| compound | space group | system | theory | result |
|---|---|---|---|---|
| IrNiSr | Imma, #74 | - | r2SCAN meta-GGA | electronic DOS in a window of about ±0.2 eV centered on the Fermi energy 0.682 states/eV per atom |
| RuPdAs | P4/nmm | - | r2SCAN meta-GGA | ΔEf -0.22 eV per atom |
| ordered Sn0.375Si0.625 | P-43m, #215 | - | DFT (PBEsol) | calculated minimum direct band gap 0.531 eV |
| BBaBrO3Pb | P3, #143 | -1.2% (0001) biaxial strain | r²SCAN-L | E_strain 1.879 meV per atom; average in-plane stress (tensile positive) -0.998 GPa |
| ordered Ti2In0.5Al0.5 | P-6m2, #187 | - | DFT (PBEsol) | bulk modulus K 119 GPa |
| HgS2Se2Zn3 | P3m1, #156 | - | PET-OMAD-S (machine-learned potential) | volume 22.2 Å^3/atom |
| L11 PdPt | - | - | SOGGA | bulk resistivity × MFP, basal plane 3.981 10⁻¹⁶ Ω m²; ρ0λ along c 4.266 10⁻¹⁶ Ω m² |
| Mg5ZnS2Se2Te2 | P1 | - | DFT (PBEsol) | average electron effective mass 0.19 m_e |
| CaO3SeW | P1, #1 | - | PET-OMAD-S (machine-learned potential) | GH 22.07 GPa; aggregate Young's modulus Y (VRH) 58.97 GPa; highest Γ-point phonon frequency of the simulation cell 887.0 1/cm; VRH Poisson's ratio 0.336; polycrystalline longitudinal sound velocity 3.941 km/s; isotropic aggregate VS 1.958 km/s |
| GeSi4Sn | P3m1, #156 | - | HSE06 hybrid DFT | volume 22.8 Å^3/atom |
| CaMg3O4 | Cmmm, #65 | - | B3LYP | calculated bandgap energy 6.27 eV |
| Co2Si2Zn | P4/mbm, #127 | - | DFT (PBEsol) | calculated bandgap energy 0.00 eV |